First-principles data

With r2SCAN+rVV10 on rescaled r2SCAN geometries, we obtain for N trapped at a vacancy of Al in Ni2Al3 (P-3m1) (the lowest of the inequivalent Al sites) (remark: not checked against measurements; the lowest interstitial has a host atom off its site, which may take a high barrier to reach; in the undisturbed crystal it would dissolve less, bind to vacancies more strongly and perhaps move faster; includes the vacancy's move to another kind of site) a log10 of the vacancies per host atom needed to trap half of the N (100 °C) of -12.3, a log10 of the vacancies per host atom needed to trap half of the N (400 °C) of -6.6 and a log10 of the vacancies per host atom needed to trap half of the N (800 °C) of -4.0.
Calculations on nitrogen trapped by the iridium vacancy in tetragonal IrO2 (iridium oxide) (No. 136) with PBEsol on rescaled r2SCAN geometries (remark: not checked against measurements) yield a log10 of the vacancies per host atom needed to trap half of the N (100 °C) of -35.8, a log10 of the vacancies per host atom needed to trap half of the N (400 °C) of -19.9 and a log10 of the vacancies per host atom needed to trap half of the N (800 °C) of -12.5.
Calculations on N trapped at a vacancy of W in WSi2 (I4/mmm) with r2SCAN+rVV10 on rescaled r2SCAN geometries (remark: not checked against measurements) yield a log10 of the vacancies per host atom needed to trap half of the N (100 °C) of -37.7, a log10 of the vacancies per host atom needed to trap half of the N (400 °C) of -21.4 and a log10 of the vacancies per host atom needed to trap half of the N (800 °C) of -13.8.